Computed values

m-HfO2, In–vacancy defect pair (In_Hf–v_O), charge -3, on the O site with 3 Hf at 2.04 to 2.14 Å, atom: In with 4 O at 2.14 to 2.77 Å, part of the defect by PBEsol ΔSCF on r²SCAN geometries (remark: such values missed their lab check, which had only other elements) -> core-level In 3d binding-energy shift (relative to In on Hf's site at charge -1) -0.93 eV
InGaZnO4 in a low-density amorphous state at 4.75 g/cm³, In atom (with a share of the trapped electrons; neighbours O at 2.12, 2.13, 2.25, 2.28 and 2.37 Å; nearest metal In at 2.80 Å; 2.38 Å from the defect) at an O vacancy with one H 3.0 Å away (charge -1; as H on metal; the missing O was bonded to 2 In and 1 Zn; the metals nearest to the vacant site are In at 1.4 Å, In at 2.4 Å, Zn at 2.6 Å, Ga at 3.1 Å and In at 3.7 Å) by LAK ΔSCF on r²SCAN geometries (remark: not checked against measurements; a learned potential made the glass; metals trap two of the electrons, and in HSE06 such forms are almost never as stable as charge +1; without the cell's charged background, about 0.2 eV higher per unit of positive charge) -> core-level In 3d binding-energy shift (relative to its element's mean in the defect-free film) -0.29 eV